| crystal | system | theory | remark | ionization potential [eV] |
|---|---|---|---|---|
| ordered Hf$_{0.75}$Zr$_{0.25}$Se$_{2}$ | 2D sheet, +6% uniaxial strain along the shortest lattice vector, other dimensions fixed | HSE03 | - | 6.13 |
| Cu2WS2Se2 | sheet, -1.6% biaxial strain in its plane | PBE | doubtful | 5.50 |
| InSbSTe2 | sheet | PBE | doubtful | 5.53 |
| BiS$_{3}$Sb | 2D sheet, uniaxial ΔL/L$_{0}$ = -0.75% along the in-plane direction orthogonal to a shortest lattice vector | PBEsol | doubtful | 6.02 |
| yttrium iodide (YI$_{3}$) | 2D sheet, in the unit cell of BiI$_{3}$ | PBE | - | 6.69 |
| GaS | sheet, +1% uniaxial strain in its plane, at right angles to a shortest lattice vector | RPBE | - | 6.01 |
| BiSSbTe$_{2}$ | 2D sheet, strained -0.5% along both in-plane axes | PBE+SOC | - | 5.08 |
| BiSbTe3 | sheet | r2SCAN | - | 5.39 |
| Sb$_{2}$Se$_{2}$Te | 2D sheet, strained +1.6% along both in-plane axes | PBE+D3(BJ) | doubtful | 5.46 |
| SnPtS4 | sheet | PBEsol | - | 6.06 |
| Pb$_{3}$S$_{8}$Zr | 2D sheet, in the unit cell of ZrSn$_{3}$S$_{8}$ | HSE06 | - | 7.06 |
| BrFN$_{2}$Ti$_{2}$ | 2D sheet, strained +0.5% along both in-plane axes | PBEsol | doubtful | 6.52 |
| gallium telluride (GaTe) | 2D sheet | HSE06 | - | 5.72 |
| WTe2 | sheet | HSE06@PBE | - | 4.78 |
| In$_{6}$SSe$_{5}$ | 2D sheet, strained +2.4% along both in-plane axes | LDA | - | 6.16 |
| ordered TiS$_{0.25}$Se$_{1.75}$ | 2D sheet, in the unit cell of Sn$_{4}$SSe$_{7}$ | HSE06 | - | 6.26 |
| lead selenite (PbSeO$_{3}$) | 2D sheet, strained -1.5% along both in-plane axes | PBE0@PBE | - | 7.16 |
| HfSn2S4Se2 | sheet, +2.4% biaxial strain in its plane | HSE06@PBE | doubtful | 7.04 |
| molybdenum disulfide (MoS$_{2}$) | 2D sheet, uniaxial ΔL/L$_{0}$ = +0.8% along the in-plane direction orthogonal to a shortest lattice vector | PBEsol | - | 5.95 |
| Ga$_{4}$S$_{2}$SeTe | 2D sheet, strained +1% along both in-plane axes | PBE0@PBE | doubtful | 6.56 |
| Bi$_{2}$SeTe$_{2}$ | 2D sheet, strained -0.75% along both in-plane axes | r2SCAN | - | 5.61 |
| germanium monosulfide (GeS) | 2D sheet, uniaxial ΔL/L$_{0}$ = +1.2% along the in-plane direction orthogonal to a shortest lattice vector | PBEsol | - | 4.63 |
| Bi$_{2}$GeTe$_{4}$ | 2D sheet | HSE06@PBE | - | 5.31 |
| Bi$_{2}$MnTe$_{4}$ | 2D sheet | HSE06 | - | 5.15 |